DFT results

Task: estimate the r²SCAN result for the (110) Ru$_{4}$AlSi$_{3}$ surface (Im$\bar{3}$m).
Answer: surface energy 2.0 J/m²

Q: What does r2SCAN+rVV10 give for the (110) surface of SrPb4Te5 (I4/m)?
A: The surface energy is 0.4 J/m².